DFT results

CSi$_{3}$ (R3m), +1.2% biaxial strain parallel to (0001) by PBE → electronic DOS in a window of about ±0.2 eV centered on the Fermi energy 0.175 states/eV per atom, average v$_{F}$ 5.865 10⁵ m/s, avg. in-plane stress (+ = tension) 1.737 GPa